First-principles data

TiPd2Sn, (100) film, about 8 Å thick ({110} on the underlying tetragonal axes), with Rh for the outermost Pd
functional: HSE06 hybrid DFT
remark: doubtful
work function Φ: 4.0 eV

Ti2Se (C2/m), (001) surface, 9.1 Å film
functional: r2SCAN meta-GGA
specific surface energy: 0.7 J m⁻²

Pd₆CuSn₂ (No. 136)
functional: HSE06 hybrid DFT
density of states within about 0.4 eV of the Fermi energy: 0.297 states/eV per atom

Y₂Pt₉Sb (No. 123), Zr on the Y site, 1-in-4 replacement
functional: r2SCAN meta-GGA
a-axis length: 4.066 Å
lattice parameter c: 12.21 Å
avg. dopant–NN distance (12 neighbors): 2.851 Å
atomic volume change ΔΩ/Ω0: -0.918 %

Bi₂O₂ClBr, neutral vacant Br site in a sheet, -2% in-plane biaxial strain, 24-atom supercell
functional: DFT (PBEsol)
remark: doubtful
work function Φ: 4.5 eV

TiFe2Si (Fm-3m)
functional: DFT (PBEsol)
G_Hill: 158.6 GPa
Young's modulus E in the Hill approximation: 393.0 GPa
elastic modulus C11: 478.1 GPa
elastic modulus C12: 137.2 GPa
elastic modulus C44: 151.2 GPa
Poisson's ratio (Hill): 0.239

Zr₂Co₂Sn (No. 127), (100) surface plane, d_slab = 3.5 Å
functional: r2SCAN meta-GGA
specific surface energy: 1.9 J m⁻²

Sb₂AsTeS (No. 12)
functional: rev-vdW-DF2
density of states within about 0.4 eV of the Fermi energy: 0.142 states/eV per atom
ΔE_mix vs. C2/m Sb₂AsS₂ and C2/m Sb₂AsTe₂: 6.040 meV/atom

YRh2B2C (Fmmm)
functional: PBEsol+SOC
density of states within about 0.4 eV of the Fermi energy: 0.366 states/eV per atom

Cu₂Au₂In₅Sn₃ (No. 42)
functional: MACE-MPA-0 (machine-learned potential)
vt (polycrystal): 1.401 km s⁻¹
Debye temperature ΘD from the average sound velocity: 163.4 K

FeZn2 (Cmcm)
functional: SevenNet-l3i5 (machine-learned potential)
G_Hill: 28.69 GPa
Young's modulus E in the Hill approximation: 78.56 GPa
Poisson's ratio (Hill): 0.369
longitudinal sound speed in the polycrystalline material: 4.285 km s⁻¹
vt (polycrystal): 1.951 km s⁻¹
Debye temperature ΘD from the average sound velocity: 273.6 K

ScAsTe (No. 62)
functional: DFT (PBEsol)
ΔEf: -1.0 eV/atom

Ge5S2SeTe2 (Cm), (010) surface, 7.9 Å film
functional: r2SCAN meta-GGA
E_vac − E_VBM: 4.9 eV

CaBiSbO4 (C2/m)
functional: HSE06 hybrid DFT
calculated band gap: 3.0 eV

Ti₄Rh₈Ni₃Pd (No. 139)
functional: BEEF-vdW
remark: doubtful: it includes the strain energy of another functional's geometry
ΔE_mix vs. P4/mmm TiRh₂Ni and P4/mmm TiRh₂Pd: 2.977 meV/atom

InGa₅P₄As₂ (No. 6)
functional: vdW-DF-C09
calculated largest energy gap near the Fermi level: 0.845 eV
calculated ε(lowest unoccupied) − ε(highest occupied): 0.845 eV

V2MoFe (Fm-3m), (110) surface, 4.1 Å film
functional: r2SCAN meta-GGA
density of states within about 0.2 eV of the Fermi energy: 1.188 states/eV per atom

SrCoRuGe₂ (No. 119), (100) surface plane, d_slab = 6.2 Å
functional: r2SCAN+rVV10
work function Φ: 3.9 eV

Nb (Im-3m)
functional: HSE06 hybrid DFT
density of states within about 0.4 eV of the Fermi energy: 1.206 states/eV per atom

Mn₂FeCo (No. 119)
functional: SevenNet-0 (machine-learned potential)
ΔEf: 0.0 eV/atom

NiCu₂Zn₃ (No. 164), neutral Cu on the Zn site (next to 7 Cu and 1 Ni), periodic cell with 36 atoms
functional: DFT (PBEsol)
density of states within about 0.4 eV of the Fermi energy: 0.356 states/eV per atom

MgY₂Ag (No. 123), (110) surface plane, d_slab = 10.4 Å
functional: r2SCAN meta-GGA
mean NN distance: 3.073 Å
distance between the top and bottom atomic planes of the slab: 7.936 Å
shortest nearest-neighbor distance: 2.989 Å

Zr₄Pd₃PtSnGeSi₂ (No. 8)
functional: HSE06 hybrid DFT
mh* (harmonic average over directions): 0.484 m_0
ΔE_mix vs. Pm Zr₄Pt₄SnGeSi₂ and Pm Zr₄Pd₄SnGeSi₂: 0.841 meV/atom

Sn₃BiTe₄ (No. 166), neutral Sn self-interstitial, periodic cell with 32 atoms
functional: HISS
density of states within about 0.4 eV of the Fermi energy: 0.283 states/eV per atom